DFT results

Rb₄U₃O₈(AsO₄)₂ (#11) was studied in r2SCAN, where its nearest neighbours (As–O) equals 1.65 Å, its nearest neighbours (U–O) equals 1.82 Å and its nearest neighbours (Rb–O) equals 2.78 Å.

Within r²SCAN+U, Mg14CoAlO16 (Pmmm) is found to have an electron density of states mass of 0.37 m_e, an effective density of conduction states at 300 K of 5.7e+18 per cm³, a distance to the next conduction band of its spin of 2.36 eV, a hole mass of 8.1 m_e, a hole density of states mass of 9.2 m_e and an effective density of valence states at 300 K of 7e+20 per cm³.

Within r2SCAN, CoPtSi₄ (#166) is found to have a states at Fermi level with spin-orbit coupling of 0.17 per eV per atom and a cohesive energy with spin-orbit coupling of 5.16 eV/atom.

Cu₄Au₃Al₂ (#2) was studied in r2SCAN, where its bulk modulus equals 151 GPa.

Within r2SCAN, AlOCl (#59) is found to have a r2SCAN gap without the coupling of 6.70 eV.

Pb₂CrUO₆ (#12) was studied in HSE06, where its calculated band gap equals 2.86 eV.

Sr3Ce2HfP6 (C2/m) was studied in r²SCAN+rVV10, where its electron density of states mass equals 3.4 m_e, its effective density of conduction states at 300 K equals 1.5e+20 per cm³, its distance to the next conduction band equals 0.00 eV, its hole mass equals 0.91 m_e, its hole density of states mass equals 1.5 m_e and its effective density of valence states at 300 K equals 4.8e+19 per cm³.

Within r2SCAN, MnFe₄SiB₂ (#140) is found to have an absorption of a small sphere in water (400 to 700 nm) of 17 μm²/μm³ and an absorption of a small sphere in water (700 to 1350 nm) of 5.1 μm²/μm³.

Within r2SCAN, HfMn₆Ga₆ (#44) is found to have a states at the Fermi level of 0.38 per eV per atom.

NdSBr (#14) was studied in r²SCAN+rVV10, where its electron density of states mass equals 1.3 m_e, its effective density of conduction states at 300 K equals 3.7e+19 per cm³, its distance to the next conduction band equals 0.03 eV, its hole mass equals 1.1 m_e, its hole density of states mass equals 6.1 m_e and its effective density of valence states at 300 K equals 3.7e+20 per cm³.

Ra₂NdCu₂NbO₈ (#123) was studied in HSE06 (remark: 4f levels left out), where its calculated least direct gap equals 2.93 eV and its calculated band gap with spin-orbit coupling equals 2.48 eV.

LiRa₂Fe₂N₃ (#15) was studied in r2SCAN, where its sizes of spin moments (with spin-orbit coupling, Fe) equals 2.54 μB.